DFT results

When the (110) facet of tetragonal Ti2MoAu [P4/mmm, No. 123] (6.8 Å film) is calculated with r2SCAN meta-GGA, the E_surf is 2.1 J/m2.

We ran MACE-MPA-0 (machine-learned potential) on orthorhombic NbVMo2B4 [Amm2, No. 38] and found that its lowest optical phonon frequency at Γ (imaginary shown as negative) is 184.2 cm-1.